DFT results

According to GGA-PBE, Cd2SSe (#166) ((0001)-plane biaxial strain: +1.6%) has a V/N of 22.6 A^3/atom.